3C-carborundum (F-43m), gold-for-silicon substitution (Au(Si)), 3C polytype, charge +1, spin 1, about C1 symmetry, nucleus: C with 3 Si at 1.86 to 1.87 Å and 1 Au at 2.12 Å, with the most spin
functional: r²SCAN on HSE06 geometries
remark: the ground state is unsure
net spin on the atom (in its Voronoi cell): 0.374 electrons

CC(O)CC(CF3)O* → CCCC(CF3)O* + O* step on the (101) face of Al/Cu-terminated θ-CuAl2
functional: rev-vdW-DF2
remark: this method missed its lab check; the surface itself rearranges
activation barrier from the adsorbed reactant: 1.07 eV

reaction Rh(hfac)(CO)2* → Rh(CF3C(O)CC(CF3)O)(CO)2* + H* on Rh(211) precovered with 5.6 CH3 per nm², 1.78 nm² cell, hfac: hexafluoroacetylacetonate
functional: harmonic transition-state theory on optB88-vdW//rev-vdW-DF2
remark: the same calculation in rev-vdW-DF2 missed its lab check on clean surfaces' barriers; may be too fast, as any rise to the separated fragments isn't counted
log10 of the forward rate constant in s⁻¹ (200 °C): 1.9
log10 of the forward rate constant in s⁻¹ (300 °C): 3.7
log10 of the forward rate constant in s⁻¹ (400 °C): 5.0
log10 of the reaction probability per collision from the gas (300 °C, if the layer doesn't block it): -0.1

Ru(10-10) whose terrace holds 9.8 F atoms per nm², etch step *RuO2 + *F → RuO2F(g) (the Ru is an adatom, and takes F from the terrace), surface unit cell of 0.92 nm²
functional: r²SCAN+rVV10
remark: not checked against measurements; r2SCAN+rVV10's magnetism here may be an artefact
activation barrier: 0.07 eV
reverse barrier (from the adsorbed products): 0.04 eV

Si0.5Ge0.5 (100) (2×1) dimer-reconstructed surface, one H per dimer atom, with 1.6 extra O/nm², recoil ejection of SiH from the surface, E_recoil = 11.69 eV applied to SiH as a whole, directed along the outward surface normal, 2 Si-Ge and 1 Si-O surface bonds, Si 1.36 Å below the topmost atom, 1.22 nm² cell, 0 K, single trajectory
functional: r²SCAN molecular dynamics
gain in potential energy (at 73.93 fs): 8.16 eV
gain in potential energy (at 94.84 fs): 8.40 eV

diamond cubic Si (Fd-3m), Au on Si's site next to interstitial Li, net spin 2 μB at charge 0 and 1 μB at charge -1
functional: HISS + one-dimensional multiphonon theory with HSE06 coupling
remark: the spin is unsure; the carrier changes its orbital on the way; from an extrapolated curve; such values missed their lab check badly, and real capture can be far faster
direct multiphonon capture cross-section at 300 K (electron capture at charge 0): 3.1e-20 cm²

an N vacancy with added 2 H near the interface of Si3N4 on the polar faces of Al0.25Ga0.75N, 1.4 Å into the Al0.25Ga0.75N from interface 1, the metal face, (0001), of Al0.25Ga0.75N against Si3N4
functional: HSE06 hybrid DFT
remark: one site in one model; its depth differs with its charge; not checked against measurements
binding energy (positive if bound) relative to 2 free H atoms (charge +1 before and after): 4.20 eV
binding energy (positive if bound) relative to 2 free H atoms (charge 0 before and after): 3.78 eV

Si3H8* + F* → SiH3SiH2SiH2* + HF* reaction on the tetragonal polymorph of MoSi2, (110) surface, Mo/Si-terminated
functional: optB88-vdW//rev-vdW-DF2
remark: not checked against measurements; an adsorbate has partly split; a bond is so stretched that an adsorbate may be little more than its pieces
reaction energy (each species adsorbed separately): 0.91 eV